{"compound": "bare Co(0001) surface", "system": "reaction C4H9S* + H2 → BuSH + H* at a full inhibitor layer of butanethiol (bound by BuSH → C4H9S* + ½ H2; 6.1 per nm²), 1.47 nm² supercell", "method": "optB88-vdW//r2SCAN+rVV10", "remark": "r2SCAN+rVV10 missed its lab check on layers' densities and losses", "ΔEr for forming the adsorbed products from the non-interacting reactants [eV]": 0.53, "ΔEr for non-interacting reactants going to non-interacting products [eV]": 1.83, "energy required to desorb the gaseous product [eV]": 1.30}
{"compound": "clean (100)-oriented TiN surface", "system": "reaction [C6H5N]H* + MoO2(acac)2 → [C6H5N]MoO(OH)(acac)2* (MoO2(acac)2 = bis(acetylacetonato)dioxomolybdenum) at a full inhibitor layer of aniline (bound by aniline → C6H6N* + ½ H2; 4.5 per nm²), at a gas pressure of 10 Pa, in a 1.78 nm² simulation cell", "method": "transition-state theory on r2SCAN+rVV10", "remark": "not checked against measurements; from a constrained structure, not a true saddle; its electronic state is in doubt; the final products' energy is unknown; with estimated vibrations", "common logarithm of the net per-site reaction rate in s⁻¹ at 150 °C, competition from other reactions ignored": -52.5, "common logarithm of the net per-site reaction rate in s⁻¹ at 250 °C, competition from other reactions ignored": -43.6, "common logarithm of the net per-site reaction rate in s⁻¹ at 350 °C, competition from other reactions ignored": -37.5}
{"compound": "chlorinated monoclinic HfO₂(-111) surface with 2.3 terminal and 6.9 bridging Cl atoms per nm²", "system": "(cyclopentadienyl)tris(dimethylamido)hafnium adsorbed, 1.31 nm² supercell", "method": "HSE06-D3(BJ)//r2SCAN+rVV10", "remark": "not checked against measurements; includes the strain of a crowded layer", "energy of molecular adsorption, with negative values meaning bound [eV]": -0.93}
{"compound": "amorphous SiO₂ with 4.1×10¹⁴ OH/cm²", "system": "reaction CoCp(CO)2 → Co(C5H5)(CO)* + CO (CoCp(CO)2 = dicarbonyl(cyclopentadienyl)cobalt) at a full inhibitor layer of acetic acid (bound by AcOH + OH* → C2H3O2* + H2O; 3.4 per nm²), at a gas pressure of 10 Pa, in a 1.45 nm² simulation cell", "method": "transition-state theory on ωB97M-V//r2SCAN+rVV10", "remark": "not checked against measurements; from a constrained structure, not a true saddle; one patch of a glass that a learned potential made; the slab has a lower form; with estimated vibrations", "log10 k_fwd (k_fwd in s⁻¹, adsorbed reactant) at 250 °C": -5.2}
{"compound": "amorphous Al₂O₃ with 7.2×10¹⁴ OH/cm²", "system": "reaction C4H7O2* + H2 → nPrCOOH + H* at a full inhibitor layer of butanoic acid (bound by nPrCOOH + OH* → C4H7O2* + H2O; 4.5 per nm²), at a gas pressure of 10 Pa, in a 1.11 nm² simulation cell", "method": "transition-state theory on HSE06-D3(BJ)//r2SCAN+rVV10", "remark": "r2SCAN+rVV10 missed its lab check on layers' densities and losses; a higher saddle may lie on the way; one patch of a glass that a learned potential made; the loss may only thin the layer; the reference surface relaxed to a lower form; the slab has a lower form", "common logarithm of the net per-site reaction rate in s⁻¹ at 150 °C, competition from other reactions ignored": -18.8, "common logarithm of the net per-site reaction rate in s⁻¹ at 250 °C, competition from other reactions ignored": -14.7, "common logarithm of the net per-site reaction rate in s⁻¹ at 350 °C, competition from other reactions ignored": -11.9, "common logarithm of the net per-site reaction rate in s⁻¹ at 450 °C, competition from other reactions ignored": -9.8}
{"compound": "amorphous MoO₃ with 4.1 OH/nm² (model of the native oxide on Mo)", "system": "reaction [C4H9S]* + Ru(tmm)(CO)3 → [C4H9S]Ru(tmm)(CO)2* + CO (Ru(tmm)(CO)3 = tricarbonyl(trimethylenemethane)ruthenium) at a full inhibitor layer of butanethiol (bound by BuSH + OH* → C4H9S* + H2O; 4.1 per nm²), less one molecule per cell,, at a gas pressure of 10 Pa, in a 1.46 nm² simulation cell", "method": "transition-state theory on optB88-vdW//r2SCAN+rVV10", "remark": "not checked against measurements; from a constrained structure, not a true saddle; one patch of a glass that a learned potential made; with estimated vibrations", "log10 k_fwd (k_fwd in s⁻¹, adsorbed reactant) at 250 °C": -5.2}
{"compound": "Si(100)(2×1) saturated with one NH₂/H pair per dimer (all NH₂ on one side of the row)", "system": "reaction [C4H9S]* + Ru(tmm)(CO)3 → [C4H9S]Ru(tmm)(CO)2* + CO (Ru(tmm)(CO)3 = tricarbonyl(trimethylenemethane)ruthenium) at a full inhibitor layer of butanethiol (bound by BuSH + NH2* → C4H9S* + NH3; 3.4 per nm²), at a gas pressure of 10 Pa, in a 1.18 nm² simulation cell", "method": "transition-state theory on rev-vdW-DF2//r2SCAN+rVV10", "remark": "not checked against measurements; a spectator ligand has slipped on or left its metal; an unconfirmed saddle; with estimated vibrations", "Arrhenius activation energy of the reaction from the adsorbed state at 250 °C [eV]": 2.12, "log10 k_fwd (k_fwd in s⁻¹, adsorbed reactant) at 250 °C": -6.7, "log10 of the backward rate constant (s⁻¹) at 250 °C": 4.0, "base-10 logarithm of the reactive sticking coefficient, 250 °C": -21.5}
{"compound": "model native oxide of Cu: Cu₂O(100), bridging OH coverage 5.6 per nm²", "system": "reaction butanal → butanal* (bound by its C and its O, with one of the surface's OH pulled off it and onto the C), 1.43 nm² supercell", "method": "r2SCAN+rVV10", "partial charge of the reacting Cu atom at the transition state from Bader analysis [e]": 0.55, "partial charge of the reacting C atom at the transition state from Bader analysis [e]": 1.04}
{"compound": "bare Ru(0001) surface", "system": "Si(NCO)4 adsorbed on a full inhibitor layer of (dimethylamino)trimethylsilane (bound by SiMe3(NMe2) → SiC5H14N* + ½ H2; 1.9 per nm²), 1.57 nm² supercell", "method": "rev-vdW-DF2//r2SCAN+rVV10", "remark": "not checked against measurements", "energy of molecular adsorption, with negative values meaning bound [eV]": -0.45}
{"compound": "bare W(110) surface", "system": "reaction Hf(NMe2)4 → Hf(NMe2)3* + NMe2* (Hf(NMe2)4 = tetrakis(dimethylamido)hafnium) at a full inhibitor layer of CF3C2H4SH (bound by CF3C2H4SH → C3H4SF3* + ½ H2; 6.1 per nm²), at a gas pressure of 10 Pa, in a 1.48 nm² simulation cell", "method": "transition-state theory on optB88-vdW//r2SCAN+rVV10", "remark": "not checked against measurements; a surface atom is drawn up, over an unknown barrier; from a constrained structure, not a true saddle; with estimated vibrations", "log10 k_fwd (k_fwd in s⁻¹, adsorbed reactant) at 250 °C": -84.7}
{"compound": "bare Pt(111) surface", "system": "tetrakis(dimethylamido)hafnium adsorbed on a full inhibitor layer of butanal (bound by butanal → C4H7O* + ½ H2; 5.4 per nm²), less one molecule per cell,, at a gas pressure of 10 Pa, in a 1.67 nm² simulation cell", "method": "transition-state theory on r2SCAN+rVV10", "remark": "not checked against measurements; the reference layer relaxed to a lower form; with estimated vibrations", "log10 of the equilibrium fractional coverage of the molecular (non-dissociated) precursor state at 250 °C, ignoring its reactions": -8.5}
{"compound": "amorphous Si₃N₄ surface with 4.3 NH₂ nm⁻² and 4.3 NH nm⁻²", "system": "reaction N-H* + Hf(NMe2)4 → N-Hf(NMe2)3* + HNMe2 (Hf(NMe2)4 = tetrakis(dimethylamido)hafnium) at a full inhibitor layer of pinacolborane (bound by HBpin + H* → BC6H12O2* + H2; 1.7 per nm²), less one molecule per cell,, at a gas pressure of 10 Pa, in a 1.16 nm² simulation cell", "method": "transition-state theory on HSE06-D3(BJ)//r2SCAN+rVV10", "remark": "not checked against measurements; crowded by its periodic images; its edge-sharing tetrahedra may be unusually reactive; one patch of a glass that a learned potential made; the slab has a lower form; with estimated vibrations", "Arrhenius activation energy of the reaction from the adsorbed state at 250 °C [eV]": 0.23, "log10 k_fwd (k_fwd in s⁻¹, adsorbed reactant) at 250 °C": 10.9}
{"compound": "(2×1)-O/Mo(110) with 1/2 ML of O at 3-fold sites", "system": "reaction Ru(tmm)(CO)3 → Ru(tmm)(CO)2* + CO* (Ru(tmm)(CO)3 = tricarbonyl(trimethylenemethane)ruthenium) at a full inhibitor layer of (dimethylamino)trimethylsilane (bound by SiMe3(NMe2) → SiC3H9* + C2H6N*; 1.1 per nm²), less one molecule per cell,, 1.82 nm² supercell", "method": "r2SCAN+rVV10", "r‡(Ru–C) for the reacting atoms [angstrom]": 1.96, "r‡(C–Mo) for the reacting atoms [angstrom]": 2.65}
{"compound": "bare Cu(110) surface", "system": "reaction Ru(EtCp)2 → Ru(EtCp)* + EtCp* (Ru(EtCp)2 = bis(ethylcyclopentadienyl)ruthenium) at a full inhibitor layer of (dimethylamino)trimethylsilane (bound by SiMe3(NMe2) → SiC5H14N* + ½ H2; 1.9 per nm²), at a gas pressure of 10 Pa, in a 1.08 nm² simulation cell", "method": "transition-state theory on rev-vdW-DF2//r2SCAN+rVV10", "remark": "not checked against measurements; a surface atom is drawn up, over an unknown barrier; from a constrained structure, not a true saddle; the final products' energy is unknown; the inhibitors move aside, over an unknown barrier; with estimated vibrations", "common logarithm of the net per-site reaction rate in s⁻¹ at 150 °C, competition from other reactions ignored": -39.0, "common logarithm of the net per-site reaction rate in s⁻¹ at 250 °C, competition from other reactions ignored": -31.7, "common logarithm of the net per-site reaction rate in s⁻¹ at 350 °C, competition from other reactions ignored": -26.7}
{"compound": "hexagonal-phase La₂O₃(0001) hydroxylated to 10.0 OH groups/nm²", "system": "reaction [C6H6N]* + Ru(EtCp)2 → EtCp* + [C6H6N]Ru(EtCp) (Ru(EtCp)2 = bis(ethylcyclopentadienyl)ruthenium) at a full inhibitor layer of aniline (bound by aniline + OH* → C6H6N* + H2O; 3.3 per nm²), less one molecule per cell,, 1.20 nm² supercell", "method": "optB88-vdW//r2SCAN+rVV10", "remark": "not checked against measurements; from a constrained structure, not a true saddle; the constraint may raise the top; the slab has a lower form; the surface has many forms, and lower ones may exist; the true top may be higher", "transition-state energy relative to the separated reactants [eV]": 3.03, "activation energy Ea referenced to the adsorbed state [eV]": 4.18}
{"compound": "uncovered cubic TaN(100) in a distorted form", "system": "reaction [C2H3O2]* + Ta(NMe2)5 → NMe2* + [C2H3O2]Ta(NMe2)4* (Ta(NMe2)5 = pentakis(dimethylamido)tantalum) at a full inhibitor layer of acetic acid (bound by AcOH → C2H3O2* + ½ H2; 5.2 per nm²), at a gas pressure of 10 Pa, in a 1.54 nm² simulation cell", "method": "transition-state theory on optB88-vdW//r2SCAN+rVV10", "remark": "not checked against measurements; a structure isn't fully relaxed; from a constrained structure, not a true saddle; the ideal slab's distortion is peculiar to this cell; with estimated vibrations", "base-10 logarithm of the reactive sticking coefficient, 250 °C": -41.0}